According to r2SCAN, LaRuGe2Si (space group I4mm) has a partial DOS of La 5d states at E_F per eV and La atom of 0.26, a partial DOS of La 4f states at E_F per eV and La atom of 0.098, a partial DOS of Ru 4d states at E_F per eV and Ru atom of 0.61, a partial DOS of Ge 4s states at E_F per eV and Ge atom of 0.050, a partial DOS of Ge 4p states at E_F per eV and Ge atom of 0.16 and a partial DOS of Si 3p states at E_F per eV and Si atom of 0.32.